{"compound": "Sc2CrMoN5 (scandium chromium molybdenum nitride)", "space_group": "P-1", "method": "r2SCAN", "calculated density [g/cm³]": 5.03, "energy above the convex hull of competing phases [meV/atom]": 155, "cohesive energy [eV per atom]": 5.74}
{"compound": "Cu3MnNaO6Te", "space_group": "C2", "method": "r2SCAN+U", "calculated density [g/cm³]": 5.21, "energy above the convex hull of competing phases [meV/atom]": 14}
{"compound": "intermetallic FePd6Au", "space_group": "Fm-3m", "method": "r2SCAN", "calculated density [g/cm³]": 12.34, "energy above the convex hull of competing phases [meV/atom]": 46, "cohesive energy [eV per atom]": 4.17, "N(EF) [per eV per atom]": 0.81}
{"compound": "Nb5V2N8 (niobium vanadium nitride)", "space_group": "Cmcm", "method": "r2SCAN", "calculated density [g/cm³]": 7.13, "energy above the convex hull of competing phases [meV/atom]": 66, "cohesive energy [eV per atom]": 6.56, "N(EF) [per eV per atom]": 0.23}
{"compound": "Zr2SnS6 (zirconium tin sulfide)", "space_group": "P-3m1", "method": "r2SCAN+rVV10", "calculated density [g/cm³]": 3.98, "energy above the convex hull of competing phases [meV/atom]": 0, "cohesive energy [eV per atom]": 5.14}
{"compound": "BiMoO3", "space_group": "P-1", "method": "r2SCAN+rVV10", "calculated density [g/cm³]": 7.82, "energy above the convex hull of competing phases [meV/atom]": 64, "cohesive energy [eV per atom]": 5.14, "N(EF) [per eV per atom]": 0.15}
{"compound": "Bi2Si2Zn", "space_group": "P1", "method": "r2SCAN+rVV10", "calculated density [g/cm³]": 7.12, "energy above the convex hull of competing phases [meV/atom]": 72, "cohesive energy [eV per atom]": 3.21, "N(EF) [per eV per atom]": 0.16}
{"compound": "Al7C (aluminum carbide)", "space_group": "P3", "method": "r2SCAN", "calculated density [g/cm³]": 2.77, "energy above the convex hull of competing phases [meV/atom]": 85, "cohesive energy [eV per atom]": 4.07, "N(EF) [per eV per atom]": 0.27}
{"compound": "InZr2TiN5 (indium zirconium titanium nitride)", "space_group": "Cm", "method": "r2SCAN", "calculated density [g/cm³]": 5.26, "energy above the convex hull of competing phases [meV/atom]": 88, "cohesive energy [eV per atom]": 6.02, "N(EF) [per eV per atom]": 0.15}
{"compound": "La2PdS5 (lanthanum palladium sulfide)", "space_group": "Pbam", "method": "r2SCAN+rVV10", "calculated density [g/cm³]": 5.29, "energy above the convex hull of competing phases [meV/atom]": 73, "cohesive energy [eV per atom]": 5.22, "N(EF) [per eV per atom]": 0.05}
{"compound": "intermetallic FeCo2Ga4", "space_group": "Cmmm", "method": "r2SCAN", "calculated density [g/cm³]": 8.17, "energy above the convex hull of competing phases [meV/atom]": 57, "cohesive energy [eV per atom]": 3.78, "N(EF) [per eV per atom]": 0.40}
{"compound": "CoZn", "space_group": "P4/mmm", "method": "r2SCAN", "calculated density [g/cm³]": 8.56, "energy above the convex hull of competing phases [meV/atom]": 71, "cohesive energy [eV per atom]": 3.09, "N(EF) [per eV per atom]": 0.59}
{"compound": "Bi2GeMg", "space_group": "P2/m", "method": "r2SCAN+rVV10", "calculated density [g/cm³]": 7.57, "energy above the convex hull of competing phases [meV/atom]": 154, "cohesive energy [eV per atom]": 2.72, "N(EF) [per eV per atom]": 0.17}
{"compound": "intermetallic VPd6Tl", "space_group": "Fm-3m", "method": "r2SCAN", "calculated density [g/cm³]": 11.85, "energy above the convex hull of competing phases [meV/atom]": 80, "cohesive energy [eV per atom]": 4.12, "N(EF) [per eV per atom]": 0.79}
{"compound": "Nd2Pd3Sb4 (neodymium palladium antimonide)", "space_group": "Pcca", "method": "r2SCAN+rVV10", "calculated density [g/cm³]": 8.81, "energy above the convex hull of competing phases [meV/atom]": 2, "N(EF) [per eV per atom]": 0.44}
{"compound": "C2O5Zr", "space_group": "P4/nmm", "method": "r2SCAN+rVV10", "calculated density [g/cm³]": 3.26, "energy above the convex hull of competing phases [meV/atom]": 312, "cohesive energy [eV per atom]": 6.35}
{"compound": "CaAg2VO4 (calcium silver vanadium oxide)", "space_group": "P-1", "system": "spin-restricted", "method": "r2SCAN+U", "calculated density [g/cm³]": 5.21, "N(EF) [per eV per atom]": 0.062}
{"compound": "Au2InScSnTh", "space_group": "I-4", "method": "r2SCAN", "calculated density [g/cm³]": 9.96, "energy above the convex hull of competing phases [meV/atom]": 44, "cohesive energy [eV per atom]": 4.49}
{"compound": "Mn2Ga6P", "space_group": "I4/mcm", "system": "no spin", "method": "r2SCAN", "calculated density [g/cm³]": 6.36, "cohesive energy [eV per atom]": 2.89, "N(EF) [per eV per atom]": 0.451}
{"compound": "Pd2Au2MoTe5", "space_group": "P-3", "method": "r2SCAN+rVV10", "calculated density [g/cm³]": 9.35, "energy above the convex hull of competing phases [meV/atom]": 70, "cohesive energy [eV per atom]": 3.71, "N(EF) [per eV per atom]": 0.36}
{"compound": "BaInNb2N5 (barium indium niobium nitride)", "space_group": "P212121", "method": "r2SCAN", "calculated density [g/cm³]": 5.34, "energy above the convex hull of competing phases [meV/atom]": 45, "cohesive energy [eV per atom]": 5.49}
{"compound": "PuCmFe4", "space_group": "R-3m", "method": "r2SCAN", "calculated density [g/cm³]": 12.00, "energy above the convex hull of competing phases [meV/atom]": 24, "cohesive energy [eV per atom]": 4.26, "N(EF) [per eV per atom]": 1.04}
{"compound": "Au2RuO6 (gold ruthenium oxide)", "space_group": "P42/nnm", "method": "r2SCAN", "calculated density [g/cm³]": 8.52, "energy above the convex hull of competing phases [meV/atom]": 94, "cohesive energy [eV per atom]": 3.74}
{"compound": "AlCNO2", "space_group": "C2/c", "method": "r2SCAN", "calculated density [g/cm³]": 3.35, "cohesive energy [eV per atom]": 5.91}